compound	case	method	remark	net number of unpaired spins (1.3 Å apart)	net number of unpaired spins (1.6 Å apart)
an isolated pair of neutral Cr and Ni atoms	lowest electronic state found, spin-unrestricted	scalar-relativistic MP2	less sure, as one determinant describes the pair poorly; unlike r2SCAN's	2	2